DFT results

Formula	Case	Theory	Remark	Energy cost of removal at the easiest site found, with any ligands abstracted from the surface [eV]
I/Ge(100), coverage 1.6 I nm⁻², adsorbed on the clean p(2×2) buckled-dimer reconstruction	removal of one surface atom as GeI(g), surface area of 1.28 nm² per cell	rev-vdW-DF2//r2SCAN+rVV10	not checked against measurements; an upper bound	3.68